DFT results

| formula | case | theory | remark | energy of the initial state relative to the neutral dangling bond alone, H2 in the gas and a hole at the valence edge of 4H-SiC [eV] | energy of the transition state relative to the neutral dangling bond alone, H2 in the gas and a hole at the valence edge of 4H-SiC [eV] | energy of the final state relative to the neutral dangling bond alone, H2 in the gas and a hole at the valence edge of 4H-SiC [eV] |
|---|---|---|---|---|---|---|
| Si dangling bond back-bonded to three C atoms near the SiO2/4H-SiC(11-20) interface | 0.8 Å into the 4H-SiC from interface 1, total charge +1, reaction: Si-H + H in a bond of the channel → bare Si + H2 | HSE06 hybrid DFT | one path at one site in one model; the bonds that change differ from those named; the H2 is bound to the site; may include a change elsewhere in the stack; this method missed its lab check | -2.02 | -0.95 | -1.79 |